compound & system & functional & remark & result \\
\hline
gas-phase reaction InH2(OSiMe3) → InH + SiMe3(OH) & - & r²SCAN-D4//PBE0-D3(BJ) & not checked against measurements & ΔH(298 K) of reaction 69.3 kJ mol⁻¹ \\
gas-phase reaction Ir(EtCp)(cod) → Ir(cod) + EtCp & cod: 1,5-cyclooctadiene & optB88-vdW//PBE0-D3(BJ) & not checked against measurements & enthalpy change for the reaction at 298 K 425.3 kJ mol⁻¹ \\
gas-phase reaction Ir(hfac)(CO)2 → Ir(CF3)(CO)2 + CF3C(O)CHCO & hfac: hexafluoroacetylacetonate & r²SCAN+rVV10//PBE0-D3(BJ) & not checked against measurements & enthalpy change for the reaction at 298 K 286.0 kJ mol⁻¹ \\
gas-phase reaction Ru(hfac)2(CO)2 → Ru(hfac)(CO)2 + hfac & hfac: hexafluoroacetylacetonate & rev-vdW-DF2//PBE0-D3(BJ) & not checked against measurements & enthalpy change for the reaction at 298 K 357.9 kJ mol⁻¹ \\
gas-phase reaction MoCl5 + Si(OCH3)(OSiH3)3 → Mo(OSi(OSiH3)3)Cl4 + CH3Cl & second reactant: a molecular model of a methoxy group; surface modeled: silica & PW6B95-D3(BJ)//ωB97X-D3(BJ) & not checked against measurements & molar reaction enthalpy Δ$_{r}$H at T = 298 K -73.6 kJ mol⁻¹ \\
gas-phase protolysis Ir(C2H4)2Cp + HCl → Ir(C2H4)2Cl + CpH & - & PW6B95-D3(BJ)//ωB97X-D3(BJ) & the same calculation in ωB97M-V missed its lab check on transition metals' reaction enthalpies & molar reaction enthalpy Δ$_{r}$H at T = 298 K 114.2 kJ mol⁻¹ \\
the gas-phase reaction cyclo[CH(CH(CH3)2)CH2CH2CH(CH3)CH2CH2] → cyclo[CH(CH(CH3)2)CH2CH2CH(CH3)CHCH] + H2 & - & ωB97M-V//PBE0-D3(BJ) & not checked against measurements & enthalpy change for the reaction at 298 K 118.4 kJ mol⁻¹ \\
gas-phase reaction CH3C(CH2)NC(CH3)NC(CH3)CH3 → CH3C(CH2)NCCH3 + CH3C(CH3)N & - & RPBE//PBE0-D3(BJ) & not checked against measurements & enthalpy change for the reaction at 298 K 267.1 kJ mol⁻¹ \\
the gas-phase reaction Hf(N(CH3)2)4 + Si(NH2)4 → Hf(NHSi(NH2)3)(N(CH3)2)3 + HN(CH3)2 & second reactant: a molecular model of an amino group; surface modeled: silicon nitride & PW6B95-D3(BJ)//ωB97X-D3(BJ) & not checked against measurements; the new group bends back onto the metal, which a surface may not allow & molar reaction enthalpy Δ$_{r}$H at T = 298 K -45.9 kJ mol⁻¹ \\
the gas-phase reaction RuF4 → RuF3 + F & - & optB88-vdW//PBE0-D3(BJ) & not checked against measurements & enthalpy change for the reaction at 298 K 395.3 kJ mol⁻¹ \\
gas-phase reaction AlH2(nPr) → AlH + C3H8 & - & CCSD(T)//PBE0-D3(BJ) & not checked against measurements & ΔH(298 K) of reaction 99.6 kJ mol⁻¹ \\
gas-phase reaction ZrCl3(NiPr2) → ZrCl3(NHiPr) + propene & - & r²SCAN-D4//PBE0-D3(BJ) & not checked against measurements & ΔH(298 K) of reaction 80.0 kJ mol⁻¹ \\
gas-phase oxidative-addition pathway from Pt(CH$_{3}$)$_{2}$(CO)$_{2}$ + SiH$_{4}$ to PtH(SiH$_{3}$)(CH$_{3}$)$_{2}$(CO)$_{2}$ & - & PW6B95-D3(BJ)//ωB97X-D3(BJ) & the same calculation in ωB97M-V missed its lab check on transition metals' reaction enthalpies & molar reaction enthalpy Δ$_{r}$H at T = 298 K 39.3 kJ mol⁻¹ \\
the gas-phase reaction SiH3Me + NH3 → SiH2Me(NH2) + H2 & - & PBE0-D3(BJ) & - & ΔH(298 K) of reaction -32.4 kJ mol⁻¹; ΔS$_{rxn}$ at 298 K and 1 bar -10 J/(mol K) \\
the gas-phase reaction MoCl5 + Si(OH)2(OSiH3)2 → Mo(OSi(OH)(OSiH3)2)Cl4 + HCl & second reactant: a molecular model of a geminal silanol; surface modeled: silica & ωB97M-V//ωB97X-D3(BJ) & not checked against measurements & molar reaction enthalpy Δ$_{r}$H at T = 298 K -55.6 kJ mol⁻¹; molar Gibbs energy change on reaction at 100 °C and a pressure of 1 bar -33.9 kJ mol⁻¹; molar Gibbs energy change on reaction at 200 °C and a pressure of 1 bar -27.5 kJ mol⁻¹; molar Gibbs energy change on reaction at 300 °C and a pressure of 1 bar -21.1 kJ mol⁻¹; molar Gibbs energy change on reaction at 400 °C and a pressure of 1 bar -14.6 kJ mol⁻¹ \\
gas-phase reaction Rh(EtCp)(cod) + NH3 → Rh(NH2)(cod) + EtCpH & cod: 1,5-cyclooctadiene & r²SCAN-D4//PBE0-D3(BJ) & not checked against measurements & ΔH(298 K) of reaction 201.2 kJ mol⁻¹ \\